Computed values

* LiRu2Al3 [P4/mmm]: r2SCAN+rVV10 calculated energy gap 0.0 eV